HSE06 on r2SCAN geometries predicts that an O atom (bonded to 3 In and 1 Ga; to 2 In and 1 Ga without the defect; 2.63 Å from the defect) at an O vacancy holding one H (charge -1; as H on metal; the missing O was bonded to 2 In and 1 Ga; nearest metals Ga at 1.8 Å, In at 2.2 Å, In at 2.5 Å, Ga at 3.2 Å and In at 3.5 Å) in amorphous InGaZnO4 of low density (5.24 g/cm³) (remark: such values missed their lab check; a learned potential made the glass; metals trap two of the electrons, and in HSE06 such forms are almost never as stable as charge +1; includes a lasting rearrangement of the glass) has a NQCC C_Q for ¹⁷O of 3.63 MHz.